Calculated properties

With HSE06+D3(BJ), we obtain for monoclinic Ga2In2SSeTe2 [Pm, monoclinic] (remark: doubtful) an electron effective mass of 0.30 m₀. With PBEsol, we obtain for BeZnSnPbP4 [I-4] (remark: doubtful: the gap is so narrow that the bands may be inverted) an electron effective mass of 0.18 m₀.